r²SCAN predicts that La₅B₂N₆ (space group C2/m) (remark: metallic, and in good metals electrons carry most of the heat) has a Wiedemann–Franz estimate of κe at T = 300 K of 13 W m⁻¹ K⁻¹, a B/G ratio of 1.87, a longitudinal wave speed cL of 5.94 km/s, a sound velocity vT (shear mode) of 3.32 km/s, an average sound velocity of 3.69 km/s, a Debye temperature of 440 K and a minimum lattice contribution to the thermal conductivity of 1.1 W m⁻¹ K⁻¹.